Simulation summary

With r2SCAN, we obtain for the Σ51 (551)[1-10] symmetric tilt grain boundary in fcc Cu (pulled along its normal at 0 K with the lateral lattice held, 48-site bicrystal 2.5 Å across at its narrowest with boundaries 12 Å apart, 450 eV cutoff) (remark: a rearranged structure's, as its atoms slid first) a mean lateral stress (at the highest normal stress, tension positive) of 16.6 GPa and a shear stress on the boundary plane (at the highest normal stress) of 0.0 GPa. With r2SCAN, we obtain for Th substituting for Ir at the Σ9 (221)[1-10] symmetric tilt grain boundary in fcc Ir (GB coverage: 1 Th/(0.45 nm²), loading: tension along the GB normal, T: 0 K, lateral lattice: fixed, bicrystal: 76 sites, min. width: 5.4 Å, GB spacing: 13 Å) (remark: a rearranged structure's, as it gave way in part first, so it may depend much on the loading steps) a mean lateral stress (at the highest normal stress, tension positive) of 13.3 GPa and a shear stress on the boundary plane (at the highest normal stress) of 0.0 GPa. With r2SCAN, we obtain for the Σ11 (332)[1-10] symmetric tilt grain boundary in bcc Mo (0 K tensile test along the GB normal without lateral cell relaxation, 450 eV cutoff, 38-site bicrystal with a minimum width of 4.5 Å and a boundary every 13 Å) a mean lateral stress (at the highest normal stress, tension positive) of 17.7 GPa and a shear stress on the boundary plane (at the highest normal stress) of 0.0 GPa.